First-principles data

Crystal  System  Method  Remark  Result
CH3NC(CH2)N adsorbed on Si-terminated NiSi2(111)  -  rev-vdW-DF2  this method missed its lab check  E_f [CH4(g)/NH3(g)/H2(g) reference] 3.21 eV
CHCHCHCHCCHC/Ru(10-11)  -  RPBE//rev-vdW-DF2  the same calculation in rev-vdW-DF2 missed its lab check  formation energy w.r.t. CH4(g) + H2(g) 8.04 eV
SiHF/Mo(321)  -  RPBE//rev-vdW-DF2  the same calculation in rev-vdW-DF2 missed its lab check  E_f [HF(g)/SiH4(g)/H2(g) reference] -2.73 eV
BCl adsorbed on Rh(211)  -  r2SCAN+rVV10//rev-vdW-DF2  the same calculation in rev-vdW-DF2 missed its lab check; the slab's lower magnetic state isn't used  E_f [BH3(g)/HCl(g)/H2(g) reference] -3.42 eV
interstitial oxygen in amorphous InGaZnO4  at a site where it rests at charge 0 as a peroxide ion, with O bonded to Ga at 2.04 Å, Zn at 2.16 Å, In at 2.27 Å, and O bonded to Ga at 2.06 Å, Ga at 2.15 Å, In at 2.42 Å, Fermi level at the conduction band minimum, against ½O2  HSE06  a learned potential made the glass; not checked against measurements, and a related check on crystals missed; a single hole may be bound too weakly; one site in one model  E_f (q = -1) 0.28 eV
CH2NC adsorbed on Ni-terminated δ-Ni2Si(100) (axes b < a < c)  -  r2SCAN+rVV10//rev-vdW-DF2  the same calculation in rev-vdW-DF2 missed its lab check  E_f [CH4(g)/NH3(g)/H2(g) reference] 3.60 eV
nitrogen incorporated in place of oxygen in an amorphous oxide of In, Ga and Zn in the atomic ratio 2:2:1  at an O site originally bonded to Ga at 1.86 Å, Ga at 1.92 Å, In at 2.17 Å, Fermi level at the conduction band minimum, against ½N2 and ½O2  r2SCAN  a learned potential made the glass; not checked against measurements, and a related check on crystals missed; a single hole may be bound too weakly; one site in one model  E_f (q = 0) 4.53 eV
Ti(NH2)F4 adsorbed on N/Ti-terminated TiN(100)  -  optB88-vdW//rev-vdW-DF2  the same calculation in rev-vdW-DF2 missed its lab check  ΔE_form (ref. Ti(s), HF(g), NH3(g), H2(g)) -10.13 eV
AlH2(N(CH3)3) on the Al/Rh-terminated RhAl(110) surface  -  optB88-vdW//rev-vdW-DF2  the same calculation in rev-vdW-DF2 missed its lab check  ΔE_form (ref. Al(s), CH4(g), NH3(g), H2(g)) -0.21 eV
oxygen vacancy in 1:1:2 amorphous In-Ga-Zn oxide (In:Ga:Zn cation ratio)  mean over 3 sites with 2 Ga + 1 Zn around the O site, Fermi level at the conduction band minimum, against ½O2  HSE06  a learned potential made the glass; not checked against measurements  E_f (q = +2) 3.77 eV
H2O/2OH defect from one additional water molecule in amorphous In-Ga-Zn-O (cation composition 1:3:6)  at a site beside a void where it rests at charge 0 as two hydroxyls, with O bonded to Zn at 2.02 Å, Zn at 2.12 Å, In at 2.28 Å, and O bonded to Zn at 1.97 Å, Ga at 1.99 Å, Fermi level at the conduction band minimum, against water vapour  HSE06  a learned potential made the glass; not checked against measurements, and a related check on crystals missed; without dispersion; one site in one model  E_f (q = 0) -0.93 eV
CH2C/Ni(111)  -  optB88-vdW//rev-vdW-DF2  the same calculation in rev-vdW-DF2 missed its lab check  formation energy w.r.t. CH4(g) + H2(g) 2.04 eV
Si* on Al/Ir-terminated IrAl(110)  -  optB88-vdW//rev-vdW-DF2  the same calculation in rev-vdW-DF2 missed its lab check  formation energy w.r.t. SiH4(g) + H2(g) -0.75 eV
CH2 adsorbed on Si-terminated hexagonal MoSi2(10-11)  -  r2SCAN+rVV10//rev-vdW-DF2  the same calculation in rev-vdW-DF2 missed its lab check  formation energy w.r.t. CH4(g) + H2(g) 0.34 eV
AlH/Ir(111)  -  optB88-vdW//rev-vdW-DF2  the same calculation in rev-vdW-DF2 missed its lab check  energy of formation from Al(s) and H2(g) -1.80 eV
fluorine incorporated in place of oxygen in an amorphous oxide of In, Ga and Zn in the atomic ratio 1:4:1  at an O site originally bonded to Ga at 1.83 Å, Ga at 1.87 Å, Ga at 1.97 Å, Fermi level at the conduction band minimum, against ½F2 and ½O2  r2SCAN  a learned potential made the glass; not checked against measurements; one site in one model  E_f (q = +1) -0.31 eV